Simulation summary

SnRuSr$_{2}$O$_{6}$ (C2/m, No. 12) ((100) biaxial strain, ε = +2%) was studied in PBE, where its volume equals 14 Å³ per atom. CSi$_{9}$ (Cm, No. 8) was studied in PW91, where its density of states within about 0.2 eV of the Fermi level equals 0.032 states/eV per atom. TiSiO$_{4}$ (Cmmm, No. 65) (uniaxial strain ε = -1.5% along [100]) was studied in PBE, where its energy relative to the unstrained cell equals 2.884 meV/atom and its uniaxial stress, positive in tension equals -6.285 GPa. Within PBE, AlGaInP$_{3}$ (Cm, No. 8) (uniaxial strain ε = -3% along [010]) is found to have a static permittivity of 12. Within PBEsol, ordered PdIn$_{0.5}$Al$_{1.5}$ (Fmm2, No. 42) ((100) biaxial strain, ε = -2%) is found to have a lattice constant a of 5.530 Å, a lattice constant b of 8.710 Å, a lattice constant c of 8.306 Å, a density of 6.784 g/cm³, a mean distance to the nearest neighbour of 2.609 Å and a shortest distance from Pd to its first shell of neighbours of 2.576 Å. LiNaSe (P4/nmm, No. 129) was studied in PET-MAD-S 1.6+D3(BJ) (machine-learned potential), where its volume equals 21 Å³ per atom. Within r2SCAN, InAgLi$_{2}$ (F$\bar{4}$3m, No. 216) is found to have a density of states within about 0.2 eV of the Fermi level of 0.308 states/eV per atom and a mean Fermi velocity of 10.85 10⁵ m/s. Within PBEsol, a two-dimensional crystal of NbNaCl$_{6}$ is found to have a mean distance to the nearest neighbour of 2.406 Å. MgSrF$_{4}$ (R$\bar{3}$m, No. 166) was studied in PET-MAD-S 1.6 (machine-learned potential) (remark: without LO-TO splitting), where its top optical phonon equals 423 cm⁻¹. Within SevenNet-l3i5 (machine-learned potential), CuAg2Sn (Fm-3m) is found to have an energy of formation of 0.1 eV per atom. ordered Ge$_{0.875}$Sn$_{0.125}$S$_{0.5}$Se$_{0.5}$ (Cmmm, No. 65) was studied in PBE (remark: doubtful: it includes the strain energy of another functional's geometry), where its energy of formation equals -0.2 eV per atom. Within PBE, Co$_{3}$HfC$_{2}$ (P6/mmm, No. 191) is found to have a volume of 10 Å³ per atom. Within MACE-MPA-0 (machine-learned potential), RuOsB$_{4}$ (Pmm2, No. 25) ((001) biaxial strain, ε = -2%) is found to have a volume of 9 Å³ per atom. Within MACE-MPA-0 (machine-learned potential), HfGeSi$_{2}$O$_{8}$ (P1, No. 1) is found to have an energy of formation of -2.7 eV per atom. LaCr6Sn5 (R-3m) was studied in PBE, where its energy of formation equals 0.1 eV per atom. Ru$_{2}$PbBaO$_{6}$ (Imm2, No. 44) was studied in MACE-MPA-0 (machine-learned potential) (remark: without LO-TO splitting), where its top optical phonon equals 539 cm⁻¹. A two-dimensional crystal of WS$_{2}$ (strained +3% along both in-plane axes) was studied in r2SCAN, where its electron affinity equals 4.6 eV. Within PET-OMat-S (machine-learned potential), NiCrC$_{2}$O$_{6}$ (R$\bar{3}$, No. 148) (remark: without LO-TO splitting) is found to have a top optical phonon of 1378 cm⁻¹. C (Fd-3m) (-1% biaxial strain in the (001) plane) was studied in PBE+D4, where its lowest optical phonon at the zone centre (negative if imaginary) equals 1323 cm⁻¹, its mean electronic relative permittivity equals 5.807, its long-wavelength refractive index (mean over directions) equals 2.410 and its birefringence (extraordinary less ordinary index) equals 0.029. Experimentally, unstrained C (diamond, Fd-3m) has an electronic permittivity of 5.85 (square of refractive index) and a refractive index of 2.42 (visible light). Experimentally, unstrained C (graphite, P63/mmc) has a size of the birefringence of 0.5 (single crystal). Within PBEsol, ordered In$_{0.5}$Ga$_{0.25}$Al$_{0.25}$As (R3m, No. 160) is found to have an energy of formation of -0.3 eV per atom. ordered Zn$_{0.5}$Cd$_{0.5}$Te (P$\bar{4}$m2, No. 115) was studied in bond-order (force field), where its volume equals 31 Å³ per atom. ordered MoS$_{0.5}$Se$_{1.5}$ (P3m1, No. 156) was studied in HSE06@PBE, where its calculated smallest direct gap equals 1.725 eV. zinc-blende GaN (F$\bar{4}$3m, No. 216) was studied in PBE, where its lattice constant a equals 4.549 Å, its density equals 5.906 g/cm³, its mean distance to the nearest neighbour equals 1.970 Å and its shortest distance from Ga to another atom equals 1.970 Å. Measurements on it find a = 4.52 Å (cubic, 300 K) and a density of 6.095 g/cm³ (zincblende). NiRu$_{3}$Si$_{8}$ (Pmmm, No. 47) was studied in MACE-MPA-0 (machine-learned potential) (remark: doubtful: it relaxed to a cell whose proportions differ from the given one's by over 8%), where its volume equals 15 Å³ per atom. VAlCd$_{4}$O$_{8}$ (P2/m, No. 10) was studied in HSE06, where its calculated smallest direct gap equals 1.469 eV. TiLi$_{8}$O$_{6}$ (P6$_{3}$cm, No. 185) was studied in LDA, where its shear modulus (Hill average) equals 53.66 GPa, its Young's modulus (Hill average) equals 133.1 GPa, its elastic constant C11 equals 150.7 GPa, its elastic constant C12 equals 57.84 GPa and its elastic constant C13 equals 51.42 GPa. EuMnO2 (R-3m) was studied in r2SCAN+rVV10 (remark: not the ground state), where its mean Fermi velocity equals 1.500 10⁵ m/s and its largest spin moment on one atom equals 6.460 μB. InAlPBi (R3m, No. 160) ((0001) biaxial strain, ε = -4.5%) was studied in LDA, where its volume equals 26 Å³ per atom. NbV$_{2}$TiO$_{8}$ (Pm, No. 6) ((010) biaxial strain, ε = -2%) was studied in PBEsol, where its lattice constant a equals 5.957 Å, its lattice constant b equals 3.918 Å, its lattice constant c equals 8.394 Å, its density equals 3.142 g/cm³, its mean distance to the nearest neighbour equals 1.815 Å and its shortest distance from V to its first shell of neighbours equals 1.732 Å. ordered Hf$_{0.5}$Zr$_{0.5}$O$_{2}$ (P$\bar{4}$m2, No. 115) (under 8 GPa) was studied in HSE06@PBE, where its calculated smallest direct gap equals 6.449 eV. Within PET-OMAD-S (machine-learned potential), InGa2P2Bi (P3m1) is found to have a lowest optical phonon at the zone centre (negative if imaginary) of 34.50 cm⁻¹. Within PBE, thortveitite-type Mg$_{2}$As$_{2}$O$_{7}$ (C2/m, No. 12) ((010) biaxial strain, ε = +1.5%) is found to have a longest distance from O to its first shell of neighbours of 1.742 Å and a strain normal to the (010) plane of -1.404 %.